First-principles data

MACE-MPA-0 (machine-learned potential) predicts that rhombohedral Sn$_{2}$Ge$_{2}$SSe$_{3}$ (space group R3m, No. 160) (+0.75% uniaxial strain along [11-20]) (remark: doubtful: it relaxed to a cell whose proportions differ from the given one's by over 8%; without LO-TO splitting) has a highest phonon wavenumber at q = 0 (without LO–TO splitting) of 215 1/cm.
DFT-PBEsol predicts that Ti2PtPdGa2 (space group P-6m2) (remark: without LO-TO splitting) has a highest phonon wavenumber at q = 0 (without LO–TO splitting) of 294 1/cm.
DFT (r2SCAN) predicts that monoclinic LaIn$_{2}$BiTe$_{4}$ (space group P2/m, No. 10) (+1.2% biaxial strain in the (001) plane) (remark: without LO-TO splitting) has a highest phonon wavenumber at q = 0 (without LO–TO splitting) of 130 1/cm.
hybrid DFT (HSE06) gives Cu2S (space group Pn-3m) (remark: without LO-TO splitting) a highest phonon wavenumber at q = 0 (without LO–TO splitting) of 417 1/cm.